DFT results

amorphous La0.6Al0.4O1.09N0.27 on GaN / r²SCAN (remark: a learned potential made the glass) / insulator density 5.119 g/cm³ / relative permittivity of the insulating film at optical frequencies 4.073
amorphous Hf2Sc2O7/4H-SiC heterojunction / r²SCAN (remark: a learned potential made the glass) / insulator density 6.481 g/cm³ / relative permittivity of the insulating film at optical frequencies 4.061
amorphous In0.7La0.3O1.5 on 4H-SiC / r²SCAN (remark: a learned potential made the glass) / insulator density 6.432 g/cm³ / relative permittivity of the insulating film at optical frequencies 4.267
amorphous Mg0.6P0.4O1.6/GaN heterojunction / r²SCAN (remark: a learned potential made the glass) / insulator density 2.549 g/cm³ / relative permittivity of the insulating film at optical frequencies 2.292
amorphous Pr0.7Ga0.3O1.5 on GaN / r²SCAN (remark: a learned potential made the glass) / insulator density 5.974 g/cm³ / relative permittivity of the insulating film at optical frequencies 3.870
amorphous B2Ti2O7/GaN heterojunction / r²SCAN (remark: a learned potential made the glass) / insulator density 2.398 g/cm³ / relative permittivity of the insulating film at optical frequencies 3.129
amorphous Ta0.8Si0.2O2.06N0.23/Si3Ge heterojunction / r²SCAN (remark: a learned potential made the glass; this method failed its lab check) / insulator density 6.323 g/cm³ / relative permittivity of the insulating film at optical frequencies 3.948
amorphous B0.8Ta0.2O1.7/Ga2AsP heterojunction / r²SCAN (remark: a learned potential made the glass; this method failed its lab check) / insulator density 3.097 g/cm³ / relative permittivity of the insulating film at optical frequencies 2.491
amorphous Zr0.6Si0.4O1.22N0.52 on GaN / r²SCAN (remark: a learned potential made the glass) / insulator density 4.147 g/cm³ / relative permittivity of the insulating film at optical frequencies 4.102
amorphous Zr0.7Ta0.3O2.15 on SiGe3 / r²SCAN (remark: a learned potential made the glass; this method failed its lab check) / insulator density 5.855 g/cm³ / relative permittivity of the insulating film at optical frequencies 4.236
amorphous Y2O3 on monolayer MoTe2 / r²SCAN (remark: a learned potential made the glass; this method failed its lab check) / insulator density 4.997 g/cm³ / relative permittivity of the insulating film at optical frequencies 3.810
amorphous HoO0.91N0.39/Si heterojunction / r²SCAN (remark: a learned potential made the glass; this method failed its lab check) / insulator density 8.458 g/cm³ / relative permittivity of the insulating film at optical frequencies 4.585
amorphous ZrO1.22N0.52/Si3Ge heterojunction / r²SCAN (remark: a learned potential made the glass; this method failed its lab check) / insulator density 5.437 g/cm³ / relative permittivity of the insulating film at optical frequencies 5.655
amorphous Be0.9Si0.1O1.1 on GaN / r²SCAN (remark: a learned potential made the glass) / insulator density 2.351 g/cm³ / relative permittivity of the insulating film at optical frequencies 2.562
amorphous AlYO3/4H-SiC heterojunction / r²SCAN (remark: a learned potential made the glass) / insulator density 4.063 g/cm³ / relative permittivity of the insulating film at optical frequencies 3.221
amorphous TaO1.52N0.65/1L-MoS2 heterojunction / r²SCAN (remark: a learned potential made the glass; this method failed its lab check) / insulator density 7.720 g/cm³ / relative permittivity of the insulating film at optical frequencies 5.346
amorphous Mg0.7Ta0.3O1.45/GaN heterojunction / r²SCAN (remark: a learned potential made the glass) / insulator density 5.196 g/cm³ / relative permittivity of the insulating film at optical frequencies 3.300
amorphous Si0.9Tm0.1O1.95/4H-SiC heterojunction / r²SCAN (remark: a learned potential made the glass) / insulator density 2.776 g/cm³ / relative permittivity of the insulating film at optical frequencies 2.235
amorphous Mg0.6Ti0.4O1.4/Si heterojunction / r²SCAN (remark: a learned potential made the glass; this method failed its lab check) / insulator density 3.265 g/cm³ / relative permittivity of the insulating film at optical frequencies 3.624
amorphous Dy0.9Zr0.1O1.55/GaN heterojunction / r²SCAN (remark: a learned potential made the glass) / insulator density 7.903 g/cm³ / relative permittivity of the insulating film at optical frequencies 3.871
amorphous Ti0.7Nb0.3O2.15/GaAs heterojunction / r²SCAN (remark: a learned potential made the glass; this method failed its lab check) / insulator density 3.270 g/cm³ / relative permittivity of the insulating film at optical frequencies 4.097
amorphous La0.6Al0.4O1.5/GaN heterojunction / r²SCAN (remark: a learned potential made the glass) / insulator density 5.110 g/cm³ / relative permittivity of the insulating film at optical frequencies 3.589
amorphous Al0.6Zr0.4O1.7 on monolayer MoSe2 / r²SCAN (remark: a learned potential made the glass; this method failed its lab check) / insulator density 4.009 g/cm³ / relative permittivity of the insulating film at optical frequencies 3.429
amorphous Ta0.6Zn0.4O1.9/InAs heterojunction / r²SCAN (remark: a learned potential made the glass; this method failed its lab check) / insulator density 6.575 g/cm³ / relative permittivity of the insulating film at optical frequencies 3.770